Calculated properties

formula  space group  system  method  theoretical gap between filled and empty levels [eV]
NaAgV$_2$O$_4$F$_4$  No. 13  molybdenum dopant on a vanadium site, substitution level 1/8  DFT-PBEsol  0.112